Simulation summary

LaRu2GeP [I4mm] by optB88-vdW -> electronic DOS in a window of about ±0.2 eV centered on the Fermi energy 0.460 states/eV per atom
MgCdCu2O4 [R3m] by HSE06 (remark: doubtful: the run may have ended in a false, metastable or unconverged electronic or spin state) -> electronic DOS in a window of about ±0.2 eV centered on the Fermi energy 0.130 states/eV per atom, spin polarization around the Fermi energy -100 %
NbWCr2 [Fm-3m] by r2SCAN -> electronic DOS in a window of about ±0.2 eV centered on the Fermi energy 0.625 states/eV per atom, avg. Fermi velocity v_F 5.060 10⁵ m/s, isotropic shear modulus μ (Hill approximation) 102.2 GPa, Young's modulus (Voigt–Reuss–Hill average) 271.0 GPa, C11 472.0 GPa, C12 154.7 GPa
CuInNO [Pmc21] by r2SCAN+rVV10 -> electronic DOS in a window of about ±0.2 eV centered on the Fermi energy 0.533 states/eV per atom
LaCuAs [P63/mmc] by WC -> electronic DOS in a window of about ±0.2 eV centered on the Fermi energy 0.793 states/eV per atom
P2SSe2 [R-3m], lattice parameters set to As2SSe2 values by LDA -> electronic DOS in a window of about ±0.2 eV centered on the Fermi energy 0.103 states/eV per atom
Mg2CdAu3Zn2 [Immm] by vdW-DF3-opt1 -> electronic DOS in a window of about ±0.2 eV centered on the Fermi energy 0.274 states/eV per atom
ScPd2Mg2 [P-3m1], on the lattice of ScPd2In2 by LDA -> electronic DOS in a window of about ±0.2 eV centered on the Fermi energy 0.566 states/eV per atom
V5Ge [Cmmm] by TPSS -> electronic DOS in a window of about ±0.2 eV centered on the Fermi energy 0.922 states/eV per atom
V2GaC [R3m] by LAK -> electronic DOS in a window of about ±0.2 eV centered on the Fermi energy 0.522 states/eV per atom, avg. Fermi velocity v_F 3.324 10⁵ m/s
ScZrAl4 [F-43m], lattice parameters set to ScZrGa4 values by r2SCAN-L -> electronic DOS in a window of about ±0.2 eV centered on the Fermi energy 0.378 states/eV per atom
ZrNi2Ag3 [P6/mmm], on the lattice of ZrNi2Zn3 by r2SCAN -> electronic DOS in a window of about ±0.2 eV centered on the Fermi energy 0.524 states/eV per atom, largest local magnetic moment (spin contribution) 0.000 Bohr magnetons
Al2In2N2PAs [Pmm2], under biaxial strain of +2% in the (100) plane, other dimensions fixed by r2SCAN -> electronic DOS in a window of about ±0.2 eV centered on the Fermi energy 0.129 states/eV per atom, E(ε) − E(0) 10.16 meV per atom, half-trace of the in-plane stress tensor (compression negative) 4.414 GPa
CaMnRhP2 [I-4m2], -0.5% uniaxial deformation along [100] by LDA -> electronic DOS in a window of about ±0.2 eV centered on the Fermi energy 0.433 states/eV per atom, E(ε) − E(0) 0.294 meV per atom, σ (uniaxial, tension positive) -1.245 GPa
TiZr2V [F-43m] by OFR2 (remark: doubtful) -> electronic DOS in a window of about ±0.2 eV centered on the Fermi energy 1.225 states/eV per atom, avg. Fermi velocity v_F 2.666 10⁵ m/s, spin polarization around the Fermi energy -17.74 %, largest local magnetic moment (spin contribution) 2.072 Bohr magnetons
HfW2S6 [P-31m] by optPBE-vdW -> electronic DOS in a window of about ±0.2 eV centered on the Fermi energy 0.487 states/eV per atom